Calculated properties

Calculations on a surface Si atom (bonded to H and 3 N; 0.2 Å below the adsorbate-free surface's top heavy atom) beside reacted SiH3(NMe2) (split into C2H8NSi (on N and Si) and H (on Si)) on bare β-Si3N4(0001) (coverage 0.67 per nm²) with r2SCAN ΔSCF on r2SCAN+rVV10 geometries (remark: its lab check passed, but had no case like this; the surface is metastable, as it has a lower form; other products may be lower) yield an E_B(Si 2p3/2) (adsorbate-free surface E_vac = 0, calibrated to one experimental line) of 107.20 eV, an E_B(Si 2p3/2) − E_B(substrate Si 2p3/2) of 0.39 eV, an initial-state contribution to the Si 2p3/2 core-level shift relative to the substrate peak of 0.27 eV and a Si 2p3/2 XPS shift due to final-state effects, measured from the substrate's own peak of 0.12 eV.